Computed values

Calculations on the (010) surface of BaCaCuF6 in Imma (ending in half a plane of F over BaCaF2, from the bulk band edges) with HSE06 yield an E<sub>vac</sub> − E<sub>CBM</sub> of 3.44 eV. With r2SCAN, we obtain for the (001) surface of BaDy2PdO5 in P4/mbm (ending in half a plane of O over Dy2O, from the bulk band edges) (remark: 4f levels left out) an E<sub>vac</sub> − E<sub>CBM</sub> of 3.71 eV. With HSE06, we obtain for tetragonal MgBeTe<sub>2</sub>(101) in I-42d (outermost layer half a layer of Te, subsurface Be, from the bulk band edges) an E<sub>vac</sub> − E<sub>CBM</sub> of 3.80 eV. Calculations on trigonal InMoO<sub>4</sub>(10-12) in P-3m1 (outermost layer O, subsurface O, from the bulk band edges) with HSE06 yield an E<sub>vac</sub> − E<sub>CBM</sub> of 3.34 eV.